Calculations on HfSnO4 (P-4m2) (P = 20 GPa) with AM05 yield a volume of 10.2 Å³ per atom. Calculations on Al4PAs3 (P-43m) (-1% uniaxial deformation along [001]) with DFT (PBEsol) yield a lowest optical phonon at the zone centre (negative if imaginary) of 93.37 cm⁻¹.